DFT results

one C atom filling a single Si vacancy 0.4 Å beneath the Sc-terminated (010) facet of ScSi, axes c < a < b
functional: RPBE on rescaled rev-vdW-DF2 geometries
remark: the same calculation in rev-vdW-DF2 missed its lab check on pure metals
substitution energy of C for Si (C referenced to gas-phase CH₄ minus 2 H₂, Si to solid Si): 3.67 eV

diamond cubic Si, Hᵢ–Hᵢ complex, minimum-energy configuration at every charge state
functional: DFT (r2SCAN)
defect relaxation volume for q = 0: 5.1 Å³
minimum dE_f/dε over defect orientations for biaxial tensile strain in the (001) plane, charge state 0: -45 meV/%
max. slope of formation energy vs. (001) biaxial tensile strain across orientational variants of the defect, charge 0: -36 meV/%
lowest slope of formation energy vs. tensile strain among defect orientations, uniaxial stress along [110], charge 0: -21 meV/%
dE_f/dε for uniaxial stress ∥ [110] (ε > 0 in tension, q = 0, max. over orientations): -17 meV/%